{"compound": "amorphous Ga-Zn-O with Ga:Zn = 5:1", "system": "O atom (bonded to 3 Ga; 2.84 Å from the defect) at interstitial H (charge -1; as a hydroxyl; nearest metals Ga at 2.5 Å, Ga at 2.8 Å, Ga at 2.8 Å, Ga at 2.8 Å and Zn at 3.2 Å)", "method": "DFT-r2SCAN", "remark": "such values missed their lab check; a learned potential made the glass; metals trap two of the electrons", "¹⁷O C_Q [MHz]": 5.53, "quadrupolar asymmetry": 0.25}
{"compound": "(Zn, W)-codoped w-GaN with Zn on 37.5% and W on 12.5% of cation sites", "system": "stress-free, one quasi-random Ga24Zn18W6N48 cell", "method": "DFT-HSE06", "remark": "not checked against measurements", "cell parameter a [Å]": 3.264, "lattice constant c [Å]": 5.258}
{"compound": "GaN(10-10) with all Ga on-top sites singly occupied by NH2 and all N on-top sites by H", "system": "band of the Hf-N stretch of NH bonded to Ga and Hf (mixed with the Ga-N stretch of NH bonded to Ga and Hf; one mode per cell) at the reacting site after the step N-H* + HfCl4 → N-HfCl3* + HCl, 1.0 nm² cell", "method": "DFT-PBEsol", "remark": "the product may have lower forms", "mean bond length ⟨r⟩ of the stretching bonds [Å]": 1.948}
{"compound": "AlN", "system": "germanium-on-aluminum substitution complexed with a carbon-on-nitrogen substitution, charge +1, spin 1/2, about Cs symmetry, nucleus: Al with 3 N at 1.86 to 1.88 Å and 1 C at 2.10 Å, 2.1 Å from the atom with the most spin", "method": "PBEsol on HSE06 geometries", "remark": "the isotropic part lacks core polarization", "a_iso(²⁷Al) [MHz]": 13.4, "²⁷Al anisotropic hyperfine constant b (A∥ = a + 2b) [MHz]": 12.6}
{"compound": "InGaZnO4 (space group R3m) doped with 1.4×10²¹ cm⁻³ Tl on 11.1% of the Zn sites", "system": "crystal with Ga and Zn in separate layers, periodic array of neutral dopants, at the undoped r2SCAN lattice, site symmetry m", "method": "DFT-r2SCAN", "remark": "not checked against measurements; the cell's shape limits the site symmetry", "mean Tl nearest-neighbour bond length [Å]": 2.179, "distance from Tl to its closest neighboring atom [Å]": 2.137, "longest Tl nearest-neighbor bond length [Å]": 2.196, "displacement of the Tl atom from its ideal lattice site [Å]": 0.05, "mean undoped-host bond length at the substitution site [Å]": 1.987}
{"compound": "ZrHfO4", "space_group": "Pc", "system": "yttrium-on-hafnium substitution complexed with an aluminum-on-hafnium substitution, polar orthorhombic phase, Hf and Zr in alternate (001) planes, charge -1, spin 1/2, about C1 symmetry, nucleus: Zr with 7 O at 2.02 to 2.33 Å, 2.33 Å from the atom with the most spin", "method": "DD-PBE0 on HSE06 geometries", "remark": "this charge is never the stable one; the isotropic part is numerically unsure by about 3 MHz; the isotropic part lacks core polarization", "isotropic hyperfine parameter a for zirconium-91 [MHz]": 4.65}
{"compound": "zinc-blende SiGe", "system": "copper-on-silicon substitution, an ordered alloy, net spin 1 μB at charge 0 and 0 μB at charge -1", "method": "HISS", "remark": "the spin is unsure; this method missed its lab check", "(0/-) defect level above the top of the valence band [eV]": 0.42, "(0/-) defect level below the bottom of the conduction band [eV]": 0.93}
{"compound": "adsorbate-free amorphous Al2O3", "system": "etch step *Al + *OH + HCl(g) → *Al-Cl + H2O(g) (HCl turning OH into H2O; once the site has reacted with 1 HCl), at a site with one Al that starts bonded to O at 1.78, O at 1.79, O at 1.86, O at 1.89 and O at 1.90 Å, 1.11 nm² cell", "method": "r2SCAN+rVV10", "remark": "one patch of a glass that a learned potential made; charges from the smooth valence density", "Bader charge on the reacting O in the TS [e]": -1.43, "Bader charge on the reacting Cl in the TS [e]": -0.64, "Bader charge on the reacting H in the TS [e]": 0.54}
{"compound": "alpha-quartz SiO2", "system": "copper interstitial complexed with a gallium-on-silicon substitution, charge +1, spin 1/2, about C1 symmetry, nucleus: O with 2 Si at 1.63 to 1.66 Å and 1 Cu at 2.37 Å, 2.37 Å from the atom with the most spin", "method": "DFT-HSE06", "spin-up minus spin-down p occupation in the atom's PAW sphere [electrons]": 0.016}
{"compound": "GaAs", "system": "hydrogen interstitial complexed with an arsenic-on-gallium antisite, charge +1, C3v symmetry, local vibrational mode: the 2nd highest of 2, a bend or wag of H across its bond to As, 2-fold degenerate", "method": "PBEsol at r2SCAN's lattice", "harmonic wavenumber for a supercell of 64 lattice sites with single-k-point sampling [1/cm]": 666}
{"compound": "m-ZrO2", "system": "carbon-on-oxygen substitution, on the O site with 4 Zr neighbours at a mean 2.21 Å, net spin 1 μB at charge -1 and 0 μB at charge -2", "method": "HISS", "remark": "one charge is never the lowest (negative U); the host also self-traps holes; from an extrapolated curve; such barriers missed their lab check, and real ones can be far lower", "classical h⁺ capture barrier (CCD curve crossing, q_initial = -2) [eV]": 1.76}
{"compound": "amorphous In-Zn oxide (In:Zn = 5:1)", "system": "Zn atom (bonded to 4 O at 1.91 to 2.05 Å), defect-free, quenched sample 6", "method": "r2SCAN with semicore states", "remark": "such values missed their lab check; a learned potential made the glass", "⁶⁷Zn quadrupolar coupling constant C_Q [MHz]": 25.4}
{"compound": "Ag diffusion along the Cu(111)/Ru(0001) coincidence interface", "system": "matched at 13:12 surface cells, rotated by 16.1°, Ru strained by -2.7% and -2.7%", "method": "DFT-r2SCAN", "remark": "this method missed its lab check; an idealized interface", "diffusion barrier of the Ag_CuV_Cu pair along [-101] [eV]": 0.87, "diffusion barrier of the Ag_CuV_Cu pair along [1-21] [eV]": 0.87}
{"compound": "uncovered, distorted (100) face of TaN in its cubic phase", "system": "C atom (bonded to 3 H and C) of intact adsorbed BuSH, coverage 0.65 per nm²", "method": "RPBE ΔSCF on r2SCAN+rVV10 geometries", "remark": "its lab check passed, but had no case like this; the thin slab distorts; the surface is metastable, as it has a lower form; the slab is probably too thin, so it may be 0.4 eV off; the hole is probably overscreened in this small cell", "E_B(C 1s) (E_F = 0, calibrated to one experimental line) [eV]": 285.88}
{"compound": "GeS2 (amorphous)", "system": "one HF molecule, at one cell's bottleneck, centred 2.38 Å from the nearest atom of the undisturbed glass, closest contact H to S 2.01 Å", "method": "transition-state theory on r2SCAN+rVV10", "remark": "not checked against measurements; a learned potential made the glass; may hold only below about 10^4 Pa; uncertain by an order of magnitude or more; a real film may be far more permeable", "log₁₀ gas permeability in mol·m/(m²·s·Pa), that cell, dilute limit, 25 °C": -14.1}
{"compound": "the aqueous cleavage of the Mo-O bond of MoO2(OH)-OMoO2OH (a cluster model of MoO3) by HF2⁻", "system": "4 further explicit waters, etchant at 1 mol/L, a path on which the metal first binds the new group", "method": "ωB97M-V/SMD//B3LYP-D4", "remark": "this method missed its lab check; the metal has fewer neighbors than in many solids, so may react far more easily than its film; the metal may hold too few waters; ωB97M-V's barriers on metals are below measured ones; forms with a further bridge, which can be much lower, were left out", "gas-phase electronic contribution to ΔG‡ at 25 °C [kJ mol⁻¹]": 8.0, "solvation part of ΔG_act (continuum model, T = 25 °C) [kJ mol⁻¹]": 23.9, "ΔZPE‡ at 25 °C [kJ mol⁻¹]": -3.8, "thermal contribution to the activation enthalpy (excluding zero-point energy) at 25 °C [kJ mol⁻¹]": -0.9, "−TΔS‡ at 25 °C [kJ mol⁻¹]": -0.3}